[r2SCAN+rVV10] tetragonal ScTe (#129): crystal density = 5.71 g cm⁻³, decomposition energy (negative if stable) = 59 meV/atom, cohesion energy = 4.66 eV atom⁻¹, electronic density of states at the Fermi level N(E_F) = 0.61 per eV per atom; vs measured: ScTe (hexagonal, P63/mmc): density = 5.65 g/cm³ (298 K)
[DFT (PBEsol)] tetragonal Ga6KPt (#123), (201) surface: surface formation energy = 0.75 J/m²
[GW (G0W0 from r2SCAN)] Ga12BiAs11 (P3m1), start: r²SCAN: calculated VBM–CBM gap = 0.83 eV
[HSE06 hybrid DFT] CuBe2GaS4 (I-4): volume = 16.4 Å³/atom
[r2SCAN meta-GGA] Y6AlGe2S14 (P3): bulk modulus B = 65 GPa
[r2SCAN meta-GGA] tetragonal Co4FeMn3Sb2 (#139): volume = 14.7 Å³/atom
[r2SCAN+rVV10] PbBi30TcSe40S8 (P1): volume = 29.6 Å³/atom
[r2SCAN meta-GGA] C14 Ir2Mg, (10-10) surface: E_vac − E_F = 4.18 eV
[DFT (PBEsol)] rock-salt CdS (Fm-3m): ΔH_f = -0.55 eV atom⁻¹; vs measured: CdS (greenockite, P63mc): formation enthalpy = -149.6 kJ/mol
[r2SCAN meta-GGA] monoclinic Br7Cu2H4Mg2N (#7): crystal density = 3.51 g cm⁻³, decomposition energy (negative if stable) = 45 meV/atom, cohesion energy = 3.08 eV atom⁻¹
[r2SCAN meta-GGA] orthorhombic CsPt5SnTe2 (#65), temperature: 800, phases: crystal: DFT-MD volume of the crystalline solid at 800 K = 24.65 Å³/atom
[HSE06 hybrid DFT] BiInO2F2 (P21/c): calculated smallest direct gap = 3.17 eV, calculated E_g (with SOC) = 2.89 eV, crystal density = 7.97 g cm⁻³, decomposition energy (negative if stable) = 36 meV/atom
[r2SCAN meta-GGA] cubic AlAuGa (#216): shear modulus = 31 GPa, Young's modulus = 85 GPa
[r2SCAN, averaged at 300 K, over all directions] rhombohedral F3Ga: average hole effective mass = 7.37 m₀
[r2SCAN meta-GGA] ReRuAlSi2 (Cmcm): magnetic moment = 0.00 μB per atom
[r2SCAN meta-GGA] rhombohedral C2Sn2Zr3 (#166): ΔH_f = -0.74 eV atom⁻¹
[r2SCAN meta-GGA] trigonal CrLaO6Te (#163), (10-10) surface: surface formation energy = 1.29 J/m²
[r2SCAN meta-GGA] monoclinic Ag2BiCu4O8 (#10), (100) surface: adsorption energy E_ads of O at the r2SCAN level = 2.91 eV, OOH adsorption energy (r2SCAN) = 4.41 eV, atomic oxygen adsorption energy minus OOH adsorption energy from the r²SCAN meta-GGA = -1.50 eV
[r2SCAN meta-GGA] orthorhombic AgSe2Y (#62), (011) surface: surface formation energy = 0.50 J/m²
[r2SCAN meta-GGA] tetragonal Pd5Si2Y2 (#123), (112) surface: surface formation energy = 1.37 J/m²
[r2SCAN+U+rVV10] Ni(NO3)2 (C2/c), (011) surface: surface formation energy = 0.21 J/m²
[r2SCAN meta-GGA] hexagonal HoIrSb (#189): shear modulus = 60 GPa, Young's modulus = 157 GPa
[r2SCAN meta-GGA] tetragonal AlScZr2 (#123): shear modulus = 48 GPa, Young's modulus = 122 GPa
[r2SCAN meta-GGA] rhombohedral C9Ca2Ta8 (#166), interstitial He atom: He binding energy (one added atom) = -1.30 eV, excess volume of the cell with one added He atom over the pristine cell = 5.0 Å^3, total magnetic moment of the cell with one extra He atom relative to the pristine cell = 0.00 μ_B
[DFT (PBEsol)] CrB-type BMn: ΔH_f = -0.51 eV atom⁻¹; vs measured: BMn (Pnma): formation enthalpy = -75.3 kJ/mol, or -0.39 eV/atom (298 K)
[r2SCAN meta-GGA] Nb3Cu2Tl2 (I4/mmm): ΔH_f = 0.13 eV atom⁻¹
[r2SCAN meta-GGA] orthorhombic Pd6Sn9Zr5 (#17), (100) surface: E_vac − E_F = 4.84 eV
[r2SCAN+U] triclinic Al3O6V (#2): largest atomic magnetic moment = 1.49 μ_B, magnetic energy difference ΔE = E_other − E_FM (lowest-energy other order) = -17.9 meV per magnetic atom
[r2SCAN meta-GGA] hexagonal HoOPZn (#186) (remark: 4f moments left out): magnetic moment = 0.00 μB per atom
[r2SCAN+U] monoclinic Ni5O7Si (#12): crystal density = 5.86 g cm⁻³, decomposition energy (negative if stable) = 37 meV/atom
[r2SCAN meta-GGA] Rb2PdPt (P21/m), (101) surface: E_vac − E_F = 2.27 eV
[DFT-LDA] tetragonal BrCa2KSb2Te2Y2Zr (#129): shear modulus = 26 GPa, Young's modulus = 66 GPa